Calculated properties

Calculations on an atomically thin sheet of C with r²SCAN yield a workfunction of 4.26 eV.

Calculations on a (101) film of Al2Cu (about 10 Å thick, with Ru for the outermost Cu) with r²SCAN yield a workfunction of 4.68 eV.